| formula | symmetry | system | theory | remark | result |
|---|---|---|---|---|---|
| K$_{2}$TeBrCl$_{5}$ | I4mm, tetragonal | uniaxial strain ε = +1.2% along [100] | PET-OMat-S (machine-learned potential) | - | elastic strain energy 0.031 meV per atom; uniaxial stress (+ tensile, − compressive) 0.137 GPa |
| omega-phase titanium | - | sheared by +3.6% between the [11-20] and [1-100] axes | MEAM (force field) | - | elastic strain energy 2.824 meV per atom; τ 1.416 GPa |
| LiLa2FeO6 | R-3 | -1% biaxial strain in the (11-20) plane | MACE-MPA-0 (machine-learned potential) | not the ground state | elastic strain energy 1.471 meV per atom; mean in-plane stress (negative in compression) -2.038 GPa |
| Pb4GeS2Se3 | R-3m | -1.5% biaxial strain in the (11-20) plane, other dimensions held | SevenNet-l3i5 (machine-learned potential) | - | elastic strain energy 4.674 meV per atom; mean in-plane stress (negative in compression) -1.887 GPa |
| tin dioxide | Fd-3m, cubic | uniaxial strain ε = -2.4% along [110] | SevenNet-0 (machine-learned potential) | - | elastic strain energy 3.372 meV per atom; uniaxial stress (+ tensile, − compressive) -2.936 GPa |
| ordered CdS$_{0.5}$Se$_{0.5}$ | R-3m, rhombohedral | sheared by +1.5% between the [1-100] and [11-20] axes | DFT (PBEsol) | - | elastic strain energy 0.425 meV per atom; τ 0.439 GPa |
| Ga$_{2}$AlAs$_{3}$ | Cmc2$_{1}$, orthorhombic | uniaxial strain ε = -1% along [100] | MACE-MPA-0+D3(BJ) (machine-learned potential) | - | elastic strain energy 0.670 meV per atom; uniaxial stress (+ tensile, − compressive) -0.939 GPa |
| In$_{2}$Al$_{4}$As$_{5}$Bi | P3m1, trigonal | biaxially strained by -2.25% in the (0001) plane, cell otherwise fixed | DFT (PBEsol) | - | elastic strain energy 12.58 meV per atom; mean in-plane stress (negative in compression) -3.603 GPa |
| Ag$_{2}$CuAl$_{4}$ | R3m, rhombohedral | ε$_{biax}$ = -2% in the (0001) plane | DFT (PBEsol) | - | elastic strain energy 7.174 meV per atom; mean in-plane stress (negative in compression) -3.662 GPa |
| 4BS (Pb$_{5}$SO$_{8}$) | - | ε$_{biax}$ = -2% in the (001) plane | DFT (PBEsol) | - | elastic strain energy 2.797 meV per atom; mean in-plane stress (negative in compression) -1.339 GPa |
| C$_{18}$H$_{10}$Cl$_{2}$O$_{2}$S$_{2}$ | P-1, triclinic | uniaxial strain ε = +1.5% along [100] | PET-OMAD-S+D3(BJ) (machine-learned potential) | - | elastic strain energy 0.055 meV per atom; uniaxial stress (+ tensile, − compressive) 0.078 GPa |
| Na2BaSrB2O6 | Cm | -1% biaxial strain in the (100) plane | DFT (PBEsol) | - | elastic strain energy 1.365 meV per atom; mean in-plane stress (negative in compression) -1.485 GPa |
| CaAu$_{2}$GeS$_{2}$Se$_{2}$ | C2, monoclinic | ε$_{biax}$ = +1.2% in the (100) plane | MACE-MPA-0+D3(BJ) (machine-learned potential) | - | elastic strain energy 0.615 meV per atom; mean in-plane stress (negative in compression) 0.318 GPa |
| tin disulfide | P2$_{1}$/c, monoclinic | ε$_{biax}$ = -2% in the (100) plane | r²SCAN+D3(BJ) | - | elastic strain energy 3.253 meV per atom; mean in-plane stress (negative in compression) -0.914 GPa |
| GeSi$_{3}$C$_{3}$Sn | P3m1, trigonal | ε = -3% along [0001], all other strain components zero | DFT (r2SCAN) | doubtful | elastic strain energy 15.19 meV per atom |
| alpha-vanadium pentoxide | Pmmn, orthorhombic | sheared by +1.5% between the [010] and [001] axes | DFT (PBEsol) | - | elastic strain energy 0.288 meV per atom; τ 0.483 GPa |
| Ag$_{3}$Cu$_{3}$Pt | Cmcm, orthorhombic | biaxially strained by +1% in the (100) plane, cell otherwise fixed | EAM (force field) | - | elastic strain energy 1.895 meV per atom; mean in-plane stress (negative in compression) 2.093 GPa |
| sodium lanthanum titanate | P4/mmm, tetragonal | ε$_{biax}$ = -2% in the (100) plane | PET-OMAD-S (machine-learned potential) | - | elastic strain energy 11.48 meV per atom; mean in-plane stress (negative in compression) -8.269 GPa |
| LiAgAlInS$_{4}$ | I-4, tetragonal | sheared by +1.5% between the [001] and [100] axes | PET-OMat-S+D3(BJ) (machine-learned potential) | - | elastic strain energy 0.383 meV per atom; τ 0.386 GPa |
| Nb$_{2}$Ni$_{2}$Zn$_{3}$ | C2/m, monoclinic | uniaxial strain ε = +2% along [010] | SevenNet-l3i5 (machine-learned potential) | - | elastic strain energy 1.331 meV per atom; uniaxial stress (+ tensile, − compressive) 1.565 GPa |
| Cs2NaScCl6 double perovskite | Fm-3m | +2% biaxial strain in the (001) plane, other dimensions held | PET-MAD-S 1.6 (machine-learned potential) | - | elastic strain energy 3.687 meV per atom; mean in-plane stress (negative in compression) 0.948 GPa |
| Zr5S4 | I4/m | +0.75% biaxial strain in the (001) plane | SevenNet-l3i5 (machine-learned potential) | - | elastic strain energy 1.244 meV per atom; mean in-plane stress (negative in compression) 1.241 GPa |
| Cu$_{2}$GaAlSe$_{4}$ | Aem2, orthorhombic | biaxially strained by +3.6% in the (001) plane, cell otherwise fixed | DFT (PBEsol) | - | elastic strain energy 23.91 meV per atom; mean in-plane stress (negative in compression) 4.583 GPa |
| half-Heusler YNiSb | - | biaxially strained by +1.6% in the (001) plane, cell otherwise fixed | SCAN | - | elastic strain energy 7.674 meV per atom; mean in-plane stress (negative in compression) 3.804 GPa |
| C20H16Br2 | P-1 | -0.8% biaxial strain in the (001) plane | r²SCAN+rVV10 | - | elastic strain energy 0.063 meV per atom; mean in-plane stress (negative in compression) -0.190 GPa |
| HfZrS$_{2}$Te$_{2}$ | - | atomically thin sheet, ε$_{yy}$ = +1.5%, other strain components zero, y in-plane and ⊥ shortest lattice vector | DFT (r2SCAN) | - | elastic strain energy 1.821 meV per atom; uniaxial stress (tension positive) 0.989 N/m |
| dibarium trisilicate | P2$_{1}$, monoclinic | ε$_{biax}$ = +0.75% in the (001) plane | PET-OMAD-S (machine-learned potential) | - | elastic strain energy 0.525 meV per atom; mean in-plane stress (negative in compression) 0.710 GPa |
| Ti$_{3}$HfCN$_{3}$ | P4/mmm, tetragonal | uniaxial strain ε = +1.5% along [110] | PET-OMat-S (machine-learned potential) | - | elastic strain energy 2.755 meV per atom; uniaxial stress (+ tensile, − compressive) 5.663 GPa |
| Au8In | I4/mmm | -0.75% uniaxial strain along [110] | DFT (r2SCAN) | - | elastic strain energy 0.062 meV per atom; uniaxial stress (+ tensile, − compressive) -0.153 GPa |
| Ni$_{4}$SnSb | P4mm, tetragonal | sheared by +4.5% between the [001] and [110] axes | MACE-MPA-0 (machine-learned potential) | - | elastic strain energy 1.237 meV per atom; τ 0.587 GPa |
| CrFeIr$_{2}$ | Pmmm, orthorhombic | ε$_{biax}$ = +2% in the (001) plane | MACE-MPA-0 (machine-learned potential) | - | elastic strain energy 18.02 meV per atom; mean in-plane stress (negative in compression) 10.21 GPa |
| TaCr8 | I4/mmm | +1.12% shear strain between [100] and [001] | PET-OMat-S (machine-learned potential) | - | elastic strain energy 0.445 meV per atom; τ 1.007 GPa |